First-principles data

[DFT-PBEsol] InGa4AlN6 (P3m1), -2% uniaxial strain along [0001]: electron effective mass = 0.17 m₀
[DFT (r2SCAN)] ordered YTa₀.₅Nb₀.₅O₄ (C2), +1.5% axial strain in the [001] direction: electron effective mass = 3.30 m₀
[DFT-PBE] KLiH2O2 (Amm2), at 6 GPa: electron effective mass = 0.58 m₀
[vdW-DF-cx] calcite-type ScBO₃ (R3̄c): electron effective mass = 1.42 m₀
[DFT-PBEsol] kyawthuite (BiSbO₄): electron effective mass = 0.71 m₀
[DFT-PBE] NbScBa₂O₆ (Pmm2), +2.4% equibiaxial strain in (010) (remark: doubtful): electron effective mass = 1.10 m₀
[r²SCAN+rVV10] defect chalcopyrite Al₂CdTe₄, +1.5% equibiaxial strain in (001) (remark: doubtful): electron effective mass = 0.32 m₀
[MS2] H12CuSnN2O6 (P-1), +3% biaxial strain in the (100) plane: electron effective mass = 3.93 m₀